Simulation summary

formula & space group & case & method & remark & work function [eV] \\
\hline
AgCu5 (010) surface & Cmmm, No. 65 & t_film = 21.9 Å & r2SCAN meta-GGA & - & 4.4 \\
CaPtGa (11-20) surface & P-6m2, No. 187 & t_film = 4.3 Å & HSE06 hybrid DFT & - & 3.2 \\
PdZn5 (10-10) surface & P-62m, No. 189 & t_film = 16.3 Å & GGA-PBEsol & - & 4.1 \\
HfPd2Cu & - & (100) film, ~8 Å slab cut parallel to the {110} planes of the tetragonal parent structure & vdW-DF-cx & - & 4.4 \\
Ti2Co & I4/mmm & (001) surface, 9.5 Å film & GGA-PBEsol & - & 4.2 \\
BaPd2Al (010) surface & Pmmn, No. 59 & t_film = 10.4 Å & r2SCAN meta-GGA & - & 3.5 \\
Sr2AuBi & - & (110) film, about 8 Å thick, with Sb for the outermost Bi & optB88-vdW & doubtful & 3.3 \\
Hf4NbC5 (100) surface & I4/m, No. 87 & t_film = 7.2 Å & GGA-PBEsol & - & 3.4 \\
TeSe2 & - & substitutional Ga impurity at the Te site in a sheet, on 1 of 16 sublattice sites & HSE06 hybrid DFT & - & 6.0 \\
Cr4AlTe8 (001) surface & F-43m, No. 216 & t_film = 5.5 Å & GGA-PBEsol & - & 4.9 \\
AlB2 (10-11) surface & P6/mmm, No. 191 & t_film = 18.3 Å & optB88-vdW & - & 4.3 \\
YAuCuIn & F-43m & (110) surface, 7.1 Å film & HSE06 hybrid DFT & - & 3.8 \\